Computed values

## Ge11As11Se78 glass
r²SCAN+rVV10 results
remark: a learned potential made the glass
specific heat capacity in the harmonic approximation at 500 K: 0.314 kJ/(kg K)
specific heat capacity in the harmonic approximation at 600 K: 0.316 kJ/(kg K)

## Si0.95Al0.05O1.136N0.559 glass
r²SCAN+rVV10 results
remark: a learned potential made the glass; this method failed its lab check; its conductivities tend to be low
kAF (T = 600 K): 1.28 W m-1 K-1

## Si33.33O66.67 glass (at.%), substitutional Ca on the Si site (CaSi), site-averaged, EF at VBM, μ from fcc Ca and elemental Si
DFT (r2SCAN) results
remark: the same calculation in HSE06 failed its lab check; a learned potential made the glass
formation energy for q = 0: 5.30 eV
formation energy for q = -1: 7.43 eV
formation energy for q = -2: 10.32 eV

## (Al2O3)0.25(MgO)0.387(SiO2)0.362 glass
r²SCAN+rVV10 results
remark: a learned potential made the glass
κ_min (Cahill-Pohl, 300 K): 1.3 W m-1 K-1
Cahill–Pohl κ_min in the high-temperature limit: 1.6 W m-1 K-1
compressional wave velocity: 7.11 km/s
transverse speed of sound: 3.83 km/s